{"formula": "bare bixbyite-type In2O3(111)", "case": "reaction In* + 3 HCl(g) + 2 N2H4(g) → In vacancy holding 3 H + InCl3(N2H4)2(g) at a top In atom (originally bonded to 5 O), in-plane supercell area: 1.78 nm2", "xc": "rev-vdW-DF2//r2SCAN+rVV10", "remark": "not checked against measurements", "total reaction energy per atom removed [eV]": -3.48}
{"formula": "a-AlF3", "case": "reaction Al* + 3 F* + 2 Ga(NMe2)3(g) → Al vacancy + AlF(NMe2)2(g) + 2 GaF(NMe2)2(g) at a top Al atom (originally bonded to 5 F), in-plane supercell area: 1.39 nm2", "xc": "RPBE//r2SCAN+rVV10", "remark": "r2SCAN+rVV10 missed its lab check on which materials etch; one site of one small amorphous model", "total reaction energy per atom removed [eV]": 2.71}
{"formula": "(010) surface of YF3", "case": "reaction Y* + 3 F* + 3 Ga(NMe2)3(g) → Y vacancy + Y(NMe2)3(g) + 3 GaF(NMe2)2(g) at a top Y atom (originally bonded to 8 F), in-plane supercell area: 1.66 nm2", "xc": "ωB97M-V//r2SCAN+rVV10", "remark": "r2SCAN+rVV10 missed its lab check on which materials etch", "total reaction energy per atom removed [eV]": 8.99}
{"formula": "clean α-Al2O3(0001) surface", "case": "reaction Al* + 3 Hacnac(g) → Al vacancy holding 3 H + Al(acnac)3(g) (acnac = 4-iminopent-2-en-2-olate) at a top Al atom (originally bonded to 3 O), in-plane supercell area: 1.37 nm2", "xc": "ωB97M-V//r2SCAN+rVV10", "remark": "r2SCAN+rVV10 missed its lab check on which materials etch", "total reaction energy per atom removed [eV]": -2.36}
{"formula": "(001) surface of SnF4", "case": "reaction Sn* + 4 F* + HCOOH(g) → Sn vacancy + SnF3(HCOO)(g) + HF(g) at a top Sn atom (originally bonded to 6 F), in-plane supercell area: 1.65 nm2", "xc": "HSE06-D3(BJ)//r2SCAN+rVV10", "remark": "r2SCAN+rVV10 missed its lab check on which materials etch", "total reaction energy per atom removed [eV]": 3.87}
{"formula": "(10-14) surface of NiCl2", "case": "reaction Ni* + 2 Cl* + TMEDA(g) → Ni vacancy + NiCl2(TMEDA)(g) (TMEDA = tetramethylethylenediamine) at a top Ni atom (originally bonded to 5 Cl), in-plane supercell area: 1.44 nm2", "xc": "HSE06-D3(BJ)//r2SCAN+rVV10", "remark": "not checked against measurements", "total reaction energy per atom removed [eV]": 0.93}
{"formula": "HfF4 bulk", "sg": "C2/c", "case": "etch reaction HfF4(s) + 2 HCOOH(g) → HfF2(HCOO)2(g) + 2 HF(g)", "xc": "ωB97M-V//r2SCAN+rVV10", "remark": "only r2SCAN+rVV10 has a lab check's verdict", "total reaction energy per atom removed [eV]": 2.99}
{"formula": "bulk ScF3", "sg": "Pm-3m", "case": "etch reaction ScF3(s) + 3 HBr(g) → ScBr3(g) + 3 HF(g)", "xc": "HSE06-D3(BJ)//r2SCAN+rVV10", "remark": "only r2SCAN+rVV10 has a lab check's verdict", "total reaction energy per atom removed [eV]": 3.79}
{"formula": "bulk ZnCl2", "sg": "Pna21", "case": "etch reaction ZnCl2(s) + 2 N2H4(g) → ZnCl2(N2H4)2(g)", "xc": "ωB97M-V//r2SCAN+rVV10", "remark": "only r2SCAN+rVV10 has a lab check's verdict", "total reaction energy per atom removed [eV]": -0.46}
{"formula": "Cu(111) slab with an adatom", "case": "reaction Cu* + 2 HCOOH(g) → Cu(HCOO)2(g) + H2(g) at the added Cu atom (originally bonded to 3 Cu), in-plane supercell area: 1.37 nm2", "xc": "r2SCAN+rVV10", "remark": "not checked against measurements", "total reaction energy per atom removed [eV]": 0.69}
{"formula": "chlorinated m-HfO2(-111) with 9.2 Cl/nm²", "case": "reaction Hf* + 4 Cl* + CH3SH(g) → Hf vacancy + HfCl3(SCH3)(g) + HCl(g) at a top Hf atom (originally bonded to 4 O and 3 Cl), in-plane supercell area: 1.31 nm2", "xc": "RPBE//r2SCAN+rVV10", "remark": "r2SCAN+rVV10 missed its lab check on which materials etch; includes the strain of a crowded layer; may include a rearrangement of the surface", "total reaction energy per atom removed [eV]": -1.69}
{"formula": "(100) surface of HfF4", "case": "reaction Hf* + 4 F* + CF3COOH(g) → Hf vacancy + HfF3(CF3COO)(g) + HF(g) at a top Hf atom (originally bonded to 6 F), in-plane supercell area: 1.52 nm2", "xc": "ωB97M-V//r2SCAN+rVV10", "remark": "r2SCAN+rVV10 missed its lab check on which materials etch", "total reaction energy per atom removed [eV]": 3.91}
{"formula": "a-ZrF4", "case": "reaction Zr* + 4 F* + 2 Sn(acac)2(g) → Zr vacancy + ZrF2(acac)2(g) + 2 SnF(acac)(g) at a top Zr atom (originally bonded to 6 F), in-plane supercell area: 1.39 nm2", "xc": "ωB97M-V//r2SCAN+rVV10", "remark": "r2SCAN+rVV10 missed its lab check on which materials etch; one site of one small amorphous model", "total reaction energy per atom removed [eV]": 2.08}
{"formula": "MgO(100) at zero adsorbate coverage", "case": "reaction Mg* + 2 CH3COOH(g) → Mg vacancy holding 2 H + Mg(CH3COO)2(g) at a top Mg atom (originally bonded to 5 O), in-plane supercell area: 1.41 nm2", "xc": "RPBE//r2SCAN+rVV10", "remark": "r2SCAN+rVV10 missed its lab check on which materials etch", "total reaction energy per atom removed [eV]": 0.50}
{"formula": "GaF3 bulk", "sg": "R-3c", "case": "etch reaction GaF3(s) + 2 HI(g) → GaFI2(g) + 2 HF(g)", "xc": "ωB97M-V//r2SCAN+rVV10", "remark": "only r2SCAN+rVV10 has a lab check's verdict", "total reaction energy per atom removed [eV]": 1.55}
{"formula": "(0001) surface of LaF3", "case": "reaction La* + 3 F* + 2 H2(g) → La vacancy + LaH2F(g) + 2 HF(g) at a top La atom (originally bonded to 9 F), in-plane supercell area: 1.33 nm2", "xc": "RPBE//r2SCAN+rVV10", "remark": "r2SCAN+rVV10 missed its lab check on which materials etch", "total reaction energy per atom removed [eV]": 7.90}